DFT results

Ba2WMoO8 in I-4; DFT-PBEsol; mean electronic dielectric constant ε∞: 3.607; orientationally averaged refractive index in the long-wavelength limit: 1.899; Δn (ne − no): -0.001
GaIn4N3As2 in R3m; PET-MAD-S 1.6 (machine-learned potential); K0: 89 GPa